First-principles data

With DD-RSH-CAM with spin-orbit coupling, we obtain for CaCd(CO3)2 (R32, No. 155) a calculated energy gap of 7.91 eV.
With r²SCAN+rVV10, we obtain for Rb2Pt3S4 (Fmmm) a compression modulus of 33 GPa.
With r2SCAN, we obtain for Sr2BeTeO6 (Fm-3m, No. 225) a net spin moment of 0.00 Bohr magnetons per atom.
With r2SCAN, we obtain for KCoFeSe2 (I-4m2) (remark: the magnetic order is undecided) a largest atomic magnetic moment of 3.26 Bohr magnetons, a saturation magnetization of 0.00 T, a spin polarization ratio at the Fermi energy (absolute value) of 0.0 % and an energy change from FM to the most stable non-FM ordering of -1 meV per magnetic atom.
Calculations on Rh13Cu2 (I4/mmm, No. 139) with r2SCAN yield an atomic volume of 13.5 Å³ per atom.
With r²SCAN+rVV10, we obtain for Li4EuSb2 (R-3m, No. 166) a compression modulus of 33 GPa.
Calculations on YMgAl (F-43m) with r2SCAN yield a net spin moment of 0.00 Bohr magnetons per atom.
Calculations on anti-CdCl2-type Cs2O (R-3m) with r2SCAN yield a density of 4.56 g/cc, an energy relative to competing phases of -132 meV/atom and a cohesive energy Ec of 2.52 eV atom⁻¹. Experiment gives it a density of 4.6 g/cm³ (anti-CdCl2 type, powder, directly observed, not X-ray density) and a cohesive energy of 173 kcal/mol, or 2.501 eV per atom (atomization energy per formula unit).
Calculations on Zn4MnO2N3 (P1) with r²SCAN+rVV10 yield a calculated energy gap of 0.67 eV.
With r2SCAN, we obtain for RbTa(PO4)2 (R-3) an atomic volume of 15.5 Å³ per atom.
With r²SCAN+rVV10, we obtain for Tl2Ge(BO3)2 (R-3, No. 148) a modulus of rigidity (G) of 32 GPa and an elastic modulus of 74 GPa.
Calculations on PbMn2O6 (P-31m, No. 162) with r²SCAN+U yield an atomic volume of 10.7 Å³ per atom.